Compound; Case; Functional; Remark; Change in out-of-plane polarization from 0 to 1 MV/cm, for the softer sign of the field [μC/cm2]; out-of-plane energy storage density at 1 MV/cm (softer polarity) [J/cm³]
perovskite-type SrTiO3 in which calcium replaces 4 of the strontium atoms in 8 formula units; one quasi-random cell, (110) film at 0% biaxial strain, space group Pm, pseudocubic axes a ≤ b, single domain at 0 K and fixed strain; DFT-LDA; "the same calculation in r2SCAN+rVV10 missed its lab check; the perovskite cell's tilts and polarity may come from its cation order; for one orientation of the dopants; the cell is polar, so this may be a frozen ferroelectric's response; r2SCAN+rVV10 missed a lab check of how strain shifts anatase's soft mode; omits the quantum motion that keeps real SrTiO3 non-polar"; 12.46; 5.34